Calculated properties

We ran DFT-PBE on InYAl2N4 in P3m1 and found that its compression modulus is 140 GPa. When SnSi7C8 in P3m1 is calculated with PET-MAD-S 1.6 (machine-learned potential), the compression modulus is 197 GPa. When rhombohedral ordered Cd₀.₆₂₅Mg₀.₃₇₅S₀.₈₇₅Se₀.₁₂₅ in R3m is calculated with PET-MAD-S 1.6 (machine-learned potential), the compression modulus is 58 GPa. When double perovskite Ba₂AgO₆I is calculated with DFT-PBEsol, the compression modulus is 103 GPa.